First-principles data

## a-InGaZnO (In:Ga:Zn = 1:1:4), O atom (bonded to 1 In and 3 Zn at 1.92 to 2.30 Å), defect-free, quenched sample 5
LAK on r2SCAN geometries results
remark: such values missed their lab check; a learned potential made the glass
¹⁷O quadrupolar coupling constant C_Q: -1.86 MHz

## amorphous In-Ga oxide (In:Ga = 2:1), O atom (bonded to 2 In and 1 Ga; 2.94 Å from the defect) at interstitial H (charge -1; as a hydroxyl; nearest metals In at 2.5 Å, In at 2.6 Å, In at 2.7 Å, Ga at 2.8 Å and Ga at 3.1 Å)
LAK on r2SCAN geometries results
remark: such values missed their lab check; a learned potential made the glass; metals trap two of the electrons, and in HSE06 such forms are almost never as stable as charge +1; includes a lasting rearrangement of the glass; the sign means little, as η is near 1
¹⁷O quadrupolar coupling constant C_Q: -3.59 MHz

## In-Ga-O in the amorphous phase (In:Ga at. ratio 3:1), O atom (bonded to 3 In and 1 Ga at 1.93 to 2.46 Å), defect-free, quenched sample 6
r2SCAN with semicore states results
remark: such values missed their lab check; a learned potential made the glass; the sign means little, as η is near 1
¹⁷O quadrupolar coupling constant C_Q: -3.00 MHz

## a-InGaZnO (In:Ga:Zn = 1:2:1), O atom (bonded to 1 In, 1 Ga and 1 Zn; 3.26 Å from the defect) at an O vacancy holding one H (charge +1; as H on metal; the missing O was bonded to 1 In, 1 Ga and 1 Zn; nearest metals Ga at 1.8 Å, Zn at 2.3 Å, In at 2.6 Å, Ga at 3.2 Å and Zn at 3.3 Å)
LAK on r2SCAN geometries results
remark: such values missed their lab check; a learned potential made the glass
¹⁷O quadrupolar coupling constant C_Q: 4.65 MHz

## Ga-Zn-O in the amorphous phase (Ga:Zn at. ratio 1:1), O atom (bonded to 1 Ga and 2 Zn; 3.42 Å from the defect) at interstitial H (charge +1; as a hydroxyl; nearest metals Ga at 2.4 Å, Zn at 2.4 Å, Ga at 3.0 Å, Zn at 3.1 Å and Zn at 3.5 Å)
HSE06 on r2SCAN geometries results
remark: such values missed their lab check; a learned potential made the glass; the sign means little, as η is near 1
¹⁷O quadrupolar coupling constant C_Q: 4.50 MHz

## amorphous In-Ga-Zn oxide (In:Ga:Zn = 2:1:3), O atom (bonded to 2 In and 1 Ga; 3.04 Å from the defect) at an O vacancy (charge +2; the missing O was bonded to 3 In and 1 Ga; nearest metals In at 2.2 Å, In at 2.3 Å, In at 2.5 Å, Ga at 2.6 Å and Ga at 3.1 Å)
LAK on r2SCAN geometries results
remark: such values missed their lab check; a learned potential made the glass
¹⁷O quadrupolar coupling constant C_Q: 4.74 MHz

## In-Zn-O in the amorphous phase (In:Zn at. ratio 5:1), O atom (bonded to 3 In and 1 Zn at 1.98 to 2.23 Å), defect-free, quenched sample 4
r2SCAN with semicore states results
remark: such values missed their lab check; a learned potential made the glass
¹⁷O quadrupolar coupling constant C_Q: -2.12 MHz

## In-Zn-O in the amorphous phase (In:Zn at. ratio 1:5), O atom (bonded to 4 Zn; 2.59 Å from the defect) at an O vacancy holding two H (charge 0; as two H on metals; the missing O was bonded to 4 Zn; nearest metals Zn at 1.7 Å, Zn at 2.0 Å, Zn at 2.1 Å, Zn at 2.6 Å and In at 3.1 Å)
HSE06 on r2SCAN geometries results
remark: such values missed their lab check; a learned potential made the glass
¹⁷O quadrupolar coupling constant C_Q: 0.92 MHz

## In2O3 (amorphous), O atom (bonded to 4 In; 2.82 Å from the defect) at an O vacancy with one H 2.8 Å away (charge -1; as H on metal; the missing O was bonded to 4 In; the metals nearest to the vacant site are In at 1.8 Å, In at 2.1 Å, In at 2.1 Å, In at 2.6 Å and In at 3.7 Å)
LAK on r2SCAN geometries results
remark: such values missed their lab check; a learned potential made the glass; it may ionize in a larger cell; metals trap two of the electrons, and in HSE06 such forms are almost never as stable as charge +1
¹⁷O quadrupolar coupling constant C_Q: 1.86 MHz

## In-Ga-O in the amorphous phase (In:Ga at. ratio 1:1), O atom (bonded to 1 In and 2 Ga; 3.56 Å from the defect) at an O vacancy holding two H (charge 0; as two H on metals; the missing O was bonded to 3 In and 1 Ga; nearest metals In at 1.9 Å, In at 2.1 Å, Ga at 2.4 Å, In at 2.5 Å and In at 3.9 Å)
HSE06 on r2SCAN geometries results
remark: such values missed their lab check; a learned potential made the glass
¹⁷O quadrupolar coupling constant C_Q: 5.14 MHz

## amorphous Ga-Zn oxide (Ga:Zn = 1:2), O atom (bonded to 3 Ga; 2.73 Å from the defect) at an O vacancy (charge 0; the missing O was bonded to 1 Ga and 2 Zn; nearest metals Zn at 1.3 Å, Ga at 1.6 Å, Zn at 2.2 Å, Zn at 3.4 Å and Ga at 3.4 Å)
LAK on r2SCAN geometries results
remark: such values missed their lab check; a learned potential made the glass
¹⁷O quadrupolar coupling constant C_Q: 4.47 MHz

## a-InGaZnO (In:Ga:Zn = 2:3:1), O atom (bonded to 2 In and 1 Ga; 2.92 Å from the defect) at an O vacancy (charge 0; the missing O was bonded to 1 In, 2 Ga and 1 Zn; nearest metals In at 1.6 Å, Ga at 1.7 Å, Ga at 2.3 Å, Zn at 2.8 Å and Ga at 3.4 Å)
LAK on r2SCAN geometries results
remark: such values missed their lab check; a learned potential made the glass
¹⁷O quadrupolar coupling constant C_Q: 3.94 MHz

## a-InGaZnO (In:Ga:Zn = 1:1:2), O atom (bonded to 2 In and 2 Zn; 3.96 Å from the defect) at interstitial H (charge -1; as H on metal; nearest metals Zn at 1.8 Å, Zn at 1.8 Å, Zn at 2.5 Å, Zn at 2.7 Å and In at 3.0 Å)
r²SCAN results
remark: such values missed their lab check; a learned potential made the glass; usually not the lowest form at this charge
¹⁷O quadrupolar coupling constant C_Q: -2.12 MHz
quadrupolar asymmetry parameter ηQ: 0.63

## Ga2O3 (amorphous), O atom (bonded to 3 Ga; 3.03 Å from the defect) at an O vacancy holding one H (charge +1; as H on metal; the missing O was bonded to 3 Ga; nearest metals Ga at 1.9 Å, Ga at 2.0 Å, Ga at 2.4 Å, Ga at 2.8 Å and Ga at 3.6 Å)
HSE06 on r2SCAN geometries results
remark: such values missed their lab check; a learned potential made the glass
¹⁷O quadrupolar coupling constant C_Q: 7.53 MHz

## low-density non-crystalline InGaZnO4 (mass density 5.24 g/cm³), O atom (bonded to 2 In, 1 Ga and 1 Zn; 3.82 Å from the defect) at an O vacancy (charge +2; the missing O was bonded to 1 In, 1 Ga and 1 Zn; nearest metals Zn at 1.8 Å, In at 2.3 Å, Ga at 2.5 Å, Ga at 3.5 Å and In at 4.0 Å)
HSE06 on r2SCAN geometries results
remark: such values missed their lab check; a learned potential made the glass; includes a lasting rearrangement of the glass; the sign means little, as η is near 1
¹⁷O quadrupolar coupling constant C_Q: 2.02 MHz

## a-InGaZnO (In:Ga:Zn = 5:1:6), O atom (bonded to 1 In, 1 Ga and 2 Zn; 2.92 Å from the defect) at an O vacancy (charge 0; the missing O was bonded to 2 In and 2 Zn; nearest metals In at 1.8 Å, In at 1.9 Å, Zn at 2.0 Å, Zn at 2.6 Å and Ga at 3.7 Å)
r²SCAN results
remark: such values missed their lab check; a learned potential made the glass
¹⁷O quadrupolar coupling constant C_Q: -3.49 MHz
quadrupolar asymmetry parameter ηQ: 0.42